Calculated properties

harmonic transition-state theory on rev-vdW-DF2 gives the surface reaction NH3* + O* ⟶ NH2* + OH* on the Mo(110) slab (remark: this method missed its lab check on barriers; the barrier may be too low, as DFT didn't follow the whole path; a lower minimum lies just before the saddle) a log10 of the forward rate constant in s⁻¹ (200 °C, per site at unit coverages) of 3.1, a log10 of the forward rate constant in s⁻¹ (300 °C, per site at unit coverages) of 4.7 and a log10 of the forward rate constant in s⁻¹ (400 °C, per site at unit coverages) of 5.8.
harmonic transition-state theory on rev-vdW-DF2 predicts that the reaction CH3C(CH2)CH3* → CH3C(CH2)CH2* + H* on Ru(0001) (remark: this method missed its lab check on barriers) has a log10 of the forward rate constant in s⁻¹ (200 °C) of 8.5, a log10 of the forward rate constant in s⁻¹ (300 °C) of 9.3, a log10 of the forward rate constant in s⁻¹ (400 °C) of 9.9, a log10 of the backward rate constant in s⁻¹ (300 °C, per site at unit coverages) of 4.1 and a log10 of the reaction probability per collision from the gas (300 °C) of 0.0.
harmonic transition-state theory on RPBE//rev-vdW-DF2 gives the reaction RhCp(CO)2* → Rh(CO)2* + (Cp)* on Rh(111) (remark: it probably has a faster way to split; DFT didn't follow the whole path) a log10 of the forward rate constant in s⁻¹ (200 °C) of 6.4, a log10 of the forward rate constant in s⁻¹ (300 °C) of 7.4, a log10 of the forward rate constant in s⁻¹ (400 °C) of 8.2, a log10 of the backward rate constant in s⁻¹ (300 °C, per site at unit coverages) of 6.1 and a log10 of the reaction probability per collision from the gas (300 °C) of 0.0.